Q: What does r²SCAN+rVV10 give for CF2OS (P21/c) (-1.5% biaxial strain in the (010) plane) (remark: doubtful)?
A: The directionally averaged hole effective mass (harmonic mean) is 3.132 m_0.

Task: estimate the MS0 result for KMoBr6 (R-3m).
Answer: average electron effective mass 1.39 m_0